r²SCAN gives TiAgGa (space group P63/mmc) (+1% biaxial strain in the (0001) plane) a DOS within ~0.2 eV of E<sub>F</sub> of 0.861 states/eV per atom and a mean in-plane stress (negative in compression) of 2.625 GPa.
HSE gives Ba<sub>2</sub>Cu<sub>2</sub>NiO<sub>2</sub>Se<sub>2</sub> (space group I4/mmm, No. 139) (remark: doubtful: the run may have ended in a false, metastable or unconverged electronic or spin state) a DOS within ~0.2 eV of E<sub>F</sub> of 0.155 states/eV per atom, a spin polarization near the Fermi level of 22.58 % and a highest spin magnetic moment among all atomic sites of 0.281 Bohr magnetons.
SCAN gives In2Bi3Sb (space group P-6m2) (-1.5% uniaxial strain along [0001]) (remark: doubtful: the k-mesh, or the interpolation on it, may be too coarse) a DOS within ~0.2 eV of E<sub>F</sub> of 0.509 states/eV per atom.
r²SCAN predicts that Al4NBi3 (space group Amm2) (at 4 GPa) has a DOS within ~0.2 eV of E<sub>F</sub> of 0.389 states/eV per atom.
MS1 gives WPt<sub>5</sub> (space group P4/mmm, No. 123) a DOS within ~0.2 eV of E<sub>F</sub> of 1.119 states/eV per atom.
vdW-DF-cx gives SnNS<sub>3</sub> (space group R-3, No. 148) a DOS within ~0.2 eV of E<sub>F</sub> of 0.242 states/eV per atom.
mBEEF predicts that FeNi5 (space group Cmmm) (+4.5% uniaxial strain along [001]) has a DOS within ~0.2 eV of E<sub>F</sub> of 0.633 states/eV per atom, a spin polarization near the Fermi level of -53.73 % and a highest spin magnetic moment among all atomic sites of 3.117 Bohr magnetons.
LDA predicts that In2Te (space group P63/mmc) has a DOS within ~0.2 eV of E<sub>F</sub> of 0.349 states/eV per atom.